Calculated properties

At the LAK on r2SCAN geometries level, an O atom (bonded to 1 In, 2 Ga and 1 Zn; 2.88 Å from the defect) at an O vacancy holding one H (charge +1; as H on metal; the missing O was bonded to 1 In, 1 Ga and 2 Zn; nearest metals Zn at 2.1 Å, Ga at 2.1 Å, In at 2.1 Å, Zn at 2.3 Å and Zn at 3.3 Å) in amorphous InGaZnO4 (remark: such values missed their lab check; a learned potential made the glass) shows a quadrupole coupling C_Q of ¹⁷O of 2.70 MHz.